formula, symmetry, system, functional, remark, result
non-polar orthorhombic HfO2 (space group Pbcn) doped with 6.25 cat.% Ce, -, "coherent with the (111) plane of the polar phase at +2% biaxial strain, in its own most stable orientation, one SQS supercell (Hf30Ce2O64)", DFT-LDA, not checked against measurements, computed E_gap (counting any defect levels) 2.19 eV
NiAs-type IrSn, P63/mmc, r2SCAN structure, LAK, -, areal ballistic conductance for transport normal to the (0001) plane 0.611 ×10¹⁵ S/m²; areal ballistic conductance for transport normal to the (10-10) plane 0.727 ×10¹⁵ S/m²; areal ballistic conductance for transport normal to the (11-20) plane 0.714 ×10¹⁵ S/m²; areal ballistic conductance for transport normal to the (10-11) plane 0.685 ×10¹⁵ S/m²
HfF4(100) with one added HfF4 unit, -, "reaction Hf(py)* + 4 F* → HfF4(py)(g) (py = pyridine) at the added Hf atom (originally bonded to 6 F), 1.52 nm² cell", ωB97M-V//r²SCAN+rVV10, not checked against measurements, energy to desorb the etch product 2.74 eV
gas-phase dissociation Se(NHMe)2 → Se(NHMe) + NHMe, -, -, ωB97M-V//ωB97X-D3(BJ), not checked against measurements, bond dissociation energy (BDE) at 0 K 2.08 eV
"antipolar Pbca phase of Hf0.5Zr0.5O2 with Al and Ta substituted on 6.25% and 6.25% of the cation sites, respectively", -, "0 GPa, Hf14Zr14Al2Ta2O64 quasirandom supercell, single configuration", HSE06 on r²SCAN+rVV10 geometries, not checked against measurements, computed E_gap (counting any defect levels) 5.27 eV
"bare Si(100), with buckled dimers (p(2×2))", -, "band of the symmetric Si-C stretch of CH3 bonded to Si (one mode per cell) at the reacting site after the step SiMe3Cl → SiMe3* + Cl*, 1.2 nm² cell", rev-vdW-DF2, not checked against measurements; the product may have lower forms, out-of-plane IR intensity per cell 3.2 km/mol
"La-doped polar orthorhombic (Pca2_1) HfO2 with La on 6.25% of cation sites, compensating vacancies on 1.56% and uncompensated vacancies on 1.56% of the O sites", -, "cell and ions relaxed to zero stress, single Hf30La2O62 SQS cell, single-domain state, 1 along the long axis, 3 along P measured from the fluorite phase", DFT (PBEsol), "not checked against measurements; the gap is narrow, which makes responses unsure", "piezoelectric strain constant d33 -2.8 pm/V; piezoelectric strain constant d31 -2.6 pm/V; piezoelectric strain constant d32 -2.3 pm/V; piezoelectric strain constant d15 -3.5 pm/V; piezoelectric strain constant d24 7.1 pm/V; d33,f of a substrate-clamped film along the c axis -4.38 pm/V"
Pt (platinum), Fm-3m, "free-standing 1.11 nm thick (110) film, 8 atomic layers thick, [1-10] transport direction, T = 300 K", RPBE on rescaled PBEsol geometries, not checked against measurements, width-normalized ballistic conductance 26.2 G₀/nm; area-normalized ballistic conductance 1.80 ×10¹⁵ S/m²; ratio of ballistic conductance per cross-sectional area to that of the bulk 0.896; conductivity relative to bulk at the same constant relaxation time 0.716
asymmetric Σ75 CSL boundary (3 -4 0)/(2 -11 10) (52.2°) with H solute atoms in BCC Mo, -, "minimum-energy arrangement found, solute density 5.37 atoms nm⁻²", r²SCAN + Landauer transport, this method missed its lab check on pure metals' clean boundaries; a lower structure may exist, ΔRA relative to the clean boundary 0.071 fΩ m²; area-specific resistance 1.02 fΩ m²; average reflection probability R for electrons incident from the (3 -4 0) grain 54.8 %; average reflection probability R for electrons incident from the (2 -11 10) grain 54.1 %; specific Landauer conductance (per unit area) 0.5363 ×10¹⁵ S/m²
uncharged aqueous species [Cu(C2H6O7P2)(H2O)3], -, "square pyramidal, doublet, ligand bound by 2 phosphoryl O, protonated at alcohol O and phosphoryl O ×2; ligand, in any protonation state: 1-hydroxyethane-1,1-diphosphonate", ωB97M-V/SMD//B3LYP-D4 with no outer waters, -, Wiberg bond order from Cu to the ligand's phosphoryl O 0.23; minimum Cu–water Wiberg bond order 0.07; highest Wiberg bond index (WBI) between Cu and a coordinated water molecule 0.17
Cl occupying a Ni site at the coincidence-site-lattice Σ9 (221)[1-10] symmetric tilt boundary in CsCl-type NiAl, -, "solute replacing Ni at 1.6 Å from the GB plane, coverage of 1 atom per 0.74 nm²", r2SCAN meta-GGA, not checked against measurements; the solute relaxes over 1 Å off that site, segregation energy relative to a substitutional site in bulk NiAl (negative = favorable segregation) -0.59 eV
gas-phase ion-pair formation e⁻ + SiH3(NHtBu) → SiH2(NHtBu)⁺ + H⁻ + e⁻, -, -, PBE0-D3(BJ)//ωB97X-D3(BJ), not checked against measurements, minimum energy thermochemically required for the reaction at 0 K 9.30 eV
unsupported (101) nanosheet comprising 8 cationic layers of t-Hf0.5Zr0.5O2 (P42/nmc), -, "indexed on a 3.6 × 3.6 × 5.2 Å cell, Hf and Zr in alternate planes, in-plane lattice relaxed, with areas as cut, bare", r²SCAN+rVV10, not checked against measurements, lower principal in-plane strain from the bulk's lattice (positive if tensile) -2.79 %; higher principal in-plane strain from the bulk's lattice (positive if tensile) -1.71 %; energy gained by relaxing the in-plane lattice 19.1 meV per cation
"single Na atom on S-deficient freestanding monolayer GaS, one S atom removed from the top surface", -, -, r²SCAN+rVV10, not checked against measurements, "crossing barrier from the upper face to the lower face, with the landed adatom as initial state 3.14 eV; penetration barrier from below, relative to the landing site 3.27 eV"
clean CoSi2(111) with the surface stacking sequence Si/Co/Si, -, "surface Si atom (bonded to 3 Co and 3 Si, and to F of the adsorbate; 0.1 Å above the adsorbate-free surface's top heavy atom) beside reacted hexafluorobutadiene (split into C4F5 (on Co and Si) and F (on Si)), adsorbed at an areal density of 0.91/nm²", PBEsol ΔSCF on r²SCAN+rVV10 geometries, "its lab check passed, but had no case like this; other products may be lower", Fermi-referenced Si 2p3/2 XPS binding energy calibrated to a single measured peak 99.96 eV; Si 2p3/2 chemical shift referenced to the substrate's own Si 2p3/2 line 0.38 eV
an isolated pair of neutral Se and Mo atoms, -, "lowest electronic state found, relative to the separate atoms", scalar-relativistic MP2, not checked against measurements, interaction potential at an internuclear distance of 1.8 Å 0.617 eV; interaction potential at an internuclear distance of 2 Å -2.167 eV; interaction potential at an internuclear distance of 2.2 Å -2.695 eV
gaseous SiMe3(NC4H8), -, name: trimethyl(pyrrolidino)silane, binary-encounter-Bethe (BEB) theory on Hartree-Fock orbitals with an ωB97M-V threshold, not checked against measurements, total ionization cross section at an incident electron energy of 8 eV 0.00491 Å²; total ionization cross section at an incident electron energy of 10 eV 0.393 Å²; total ionization cross section at an incident electron energy of 12 eV 0.832 Å²; total ionization cross section at an incident electron energy of 15 eV 2.70 Å²; total ionization cross section at an incident electron energy of 20 eV 8.02 Å²; total ionization cross section at an incident electron energy of 30 eV 15.9 Å²
gas-phase silylation reaction GaF3 + SiH2Cl2 → Ga(SiHCl2)F2 + HF, -, -, r²SCAN-D4//ωB97X-D3(BJ), not checked against measurements, ΔrH(298 K) 46.6 kJ/mol
α-AlF3(01-12) with one added AlF3 unit, -, "ligand transfer F* + GaCl3 → Cl* + GaFCl2, which hands Cl to the added Al atom (originally bonded to 5 F), 1.92 nm² cell", transition-state theory on ωB97M-V//r²SCAN+rVV10, r2SCAN+rVV10 missed its lab check on barriers; a higher saddle may lie on the way; a lower path may exist; the barrier may be largely the molecule's release from another site; the products lie above the transition state, log10 of the rate constant (s⁻¹) from the adsorbed state at 150 °C -10.5; log10 of the rate constant (s⁻¹) from the adsorbed state at 250 °C -5.9; log10 of the rate constant (s⁻¹) from the adsorbed state at 350 °C -2.7
hydroxylated α-quartz SiO2(0001) with 9.7 geminal silanols per nm², -, "etch step (*O)2Si(OH)2 + HF(g) + HF(g) → (*O)SiF(OH)2 + *OH + HF(g) (HF breaking the Si-O back bond, with a second HF as the proton's relay), A = 1.44 nm² per surface cell", HSE06-D3(BJ)//r²SCAN+rVV10, r2SCAN+rVV10 missed its lab check on barriers; a higher saddle may lie on the way; a lower path may exist; the saddle covers only a later part of the step, energy barrier from the adsorbed state 1.84 eV; transition-state energy relative to the separated reactants 0.73 eV
gas-phase ion-pair formation e⁻ + SiMe3(OtBu) → SiMe2(OtBu)⁺ + CH3⁻ + e⁻, -, -, r²SCAN-D4//ωB97X-D3(BJ), not checked against measurements, minimum energy thermochemically required for the reaction at 0 K 9.58 eV
amorphous Ta2O5, -, "reaction Ta-O + H2O → Ta-OH + H-O of one molecule with one Ta-O bond, at one 1.85 Å bond picked for a low transition state, with the attacked Ta bonded to 5 O, and the leaving O to 2 Ta at an angle of 134° to the bond", r²SCAN+rVV10, this method missed its lab check on reaction energies; a learned potential made the glass; other bonds change too; the search is unsure in glasses with a metal; the attacked bond doesn't fully break, "reaction free energy (25 °C, 1 bar of each gas) -0.33 eV; reaction free energy (400 °C, 1 bar of each gas) 0.31 eV; reaction free energy (900 °C, 1 bar of each gas) 1.12 eV"
"hydroxylated monoclinic ZrO2(-111), with 4.5 bridging OH per nm²", -, "MoCl5 adsorbed on a full inhibitor layer of trimethoxy(propyl)silane (bound by Si(nPr)(OMe)3 + H* → SiC5H13O2* + CH4O; 2.3 per nm²), 1.33 nm² cell, gas at 10 Pa", transition-state theory on rev-vdW-DF2//r²SCAN+rVV10, not checked against measurements; with estimated vibrations, "log10 of the equilibrium fractional coverage by the intact molecule at 400 °C, ignoring reactions -10.6"
the gas-phase ion-pair formation e⁻ + AlCl2Br → AlCl2⁺ + Br⁻ + e⁻, -, -, ωB97M-V//ωB97X-D3(BJ), not checked against measurements, minimum energy thermochemically required for the reaction at 0 K 8.74 eV